Calculated properties

At the scalar-relativistic r2SCAN level, an isolated pair of neutral Si and Rh atoms (lowest electronic state found) shows a highest occupied orbital energy (0.2 Å apart) of -5.60 eV, a highest occupied orbital energy (0.25 Å apart) of -5.76 eV, a highest occupied orbital energy (0.3 Å apart) of -5.82 eV, a highest occupied orbital energy (0.35 Å apart) of -5.27 eV, a highest occupied orbital energy (0.4 Å apart) of -5.22 eV and a highest occupied orbital energy (0.45 Å apart) of -5.25 eV. According to scalar-relativistic r2SCAN, the isolated neutral He–Tl diatomic system (most stable electronic state found) has a highest occupied orbital energy (0.8 Å apart) of -4.27 eV, a highest occupied orbital energy (0.9 Å apart) of -3.99 eV, a highest occupied orbital energy (1 Å apart) of -3.73 eV, a highest occupied orbital energy (1.1 Å apart) of -3.53 eV, a highest occupied orbital energy (1.2 Å apart) of -3.37 eV and a highest occupied orbital energy (1.3 Å apart) of -3.24 eV. At the scalar-relativistic r2SCAN level, an isolated pair of neutral Ir and Hg atoms (lowest electronic state found) shows a highest occupied orbital energy (0.45 Å apart) of -3.11 eV, a highest occupied orbital energy (0.5 Å apart) of -3.66 eV, a highest occupied orbital energy (0.6 Å apart) of -5.52 eV, a highest occupied orbital energy (0.7 Å apart) of -6.43 eV, a highest occupied orbital energy (0.8 Å apart) of -6.44 eV and a highest occupied orbital energy (0.9 Å apart) of -6.06 eV. According to scalar-relativistic r2SCAN, an isolated pair of neutral Be and Br atoms (lowest electronic state found) has a highest occupied orbital energy (0.1 Å apart) of -3.00 eV, a highest occupied orbital energy (0.125 Å apart) of -2.84 eV, a highest occupied orbital energy (0.15 Å apart) of -2.78 eV, a highest occupied orbital energy (0.2 Å apart) of -2.80 eV, a highest occupied orbital energy (0.25 Å apart) of -2.88 eV and a highest occupied orbital energy (0.3 Å apart) of -2.93 eV. According to scalar-relativistic r2SCAN, an isolated pair of neutral Sc and In atoms (lowest electronic state found) has a highest occupied orbital energy (0.3 Å apart) of -3.50 eV, a highest occupied orbital energy (0.35 Å apart) of -3.00 eV, a highest occupied orbital energy (0.4 Å apart) of -3.42 eV, a highest occupied orbital energy (0.45 Å apart) of -3.50 eV, a highest occupied orbital energy (0.5 Å apart) of -3.35 eV and a highest occupied orbital energy (0.6 Å apart) of -3.91 eV. According to scalar-relativistic r2SCAN, the isolated neutral Hg–Bi diatomic system (most stable electronic state found) has a highest occupied orbital energy (1.6 Å apart) of -4.99 eV, a highest occupied orbital energy (1.8 Å apart) of -4.73 eV, a highest occupied orbital energy (2 Å apart) of -4.55 eV, a highest occupied orbital energy (2.2 Å apart) of -4.40 eV, a highest occupied orbital energy (2.4 Å apart) of -4.26 eV and a highest occupied orbital energy (2.6 Å apart) of -4.47 eV. According to scalar-relativistic r2SCAN, an isolated pair of neutral As and Se atoms (lowest electronic state found) has a highest occupied orbital energy (0.25 Å apart) of -2.72 eV, a highest occupied orbital energy (0.3 Å apart) of -2.21 eV, a highest occupied orbital energy (0.35 Å apart) of -3.11 eV, a highest occupied orbital energy (0.4 Å apart) of -5.70 eV, a highest occupied orbital energy (0.45 Å apart) of -3.67 eV and a highest occupied orbital energy (0.5 Å apart) of -2.74 eV. According to scalar-relativistic r2SCAN, an isolated pair of neutral Ar and Ga atoms (lowest electronic state found) has a highest occupied orbital energy (1.8 Å apart) of -2.65 eV, a highest occupied orbital energy (2 Å apart) of -2.73 eV, a highest occupied orbital energy (2.2 Å apart) of -2.81 eV, a highest occupied orbital energy (2.4 Å apart) of -2.90 eV, a highest occupied orbital energy (2.6 Å apart) of -2.97 eV and a highest occupied orbital energy (2.8 Å apart) of -3.03 eV. At the scalar-relativistic r2SCAN level, the isolated neutral Ru–Ir diatomic system (most stable electronic state found) shows a highest occupied orbital energy (0.4 Å apart) of -4.32 eV, a highest occupied orbital energy (0.45 Å apart) of -3.67 eV, a highest occupied orbital energy (0.5 Å apart) of -3.45 eV, a highest occupied orbital energy (0.6 Å apart) of -3.91 eV, a highest occupied orbital energy (0.7 Å apart) of -3.80 eV and a highest occupied orbital energy (0.8 Å apart) of -4.90 eV. At the scalar-relativistic r2SCAN level, the isolated neutral In–Ba diatomic system (most stable electronic state found) shows a highest occupied orbital energy (1.4 Å apart) of -2.96 eV, a highest occupied orbital energy (1.5 Å apart) of -2.93 eV, a highest occupied orbital energy (1.6 Å apart) of -2.88 eV, a highest occupied orbital energy (1.8 Å apart) of -2.74 eV, a highest occupied orbital energy (2 Å apart) of -2.57 eV and a highest occupied orbital energy (2.2 Å apart) of -2.40 eV. At the scalar-relativistic r2SCAN level, the isolated neutral Ti–Cr diatomic system (most stable electronic state found) shows a highest occupied orbital energy (0.2 Å apart) of -3.52 eV, a highest occupied orbital energy (0.25 Å apart) of -3.16 eV, a highest occupied orbital energy (0.3 Å apart) of -4.34 eV, a highest occupied orbital energy (0.35 Å apart) of -4.15 eV, a highest occupied orbital energy (0.4 Å apart) of -3.89 eV and a highest occupied orbital energy (0.45 Å apart) of -3.66 eV. According to scalar-relativistic r2SCAN, an isolated pair of neutral N and Hg atoms (lowest electronic state found) has a highest occupied orbital energy (1.8 Å apart) of -5.17 eV, a highest occupied orbital energy (2 Å apart) of -5.60 eV, a highest occupied orbital energy (2.2 Å apart) of -5.97 eV and a highest occupied orbital energy (2.4 Å apart) of -6.30 eV.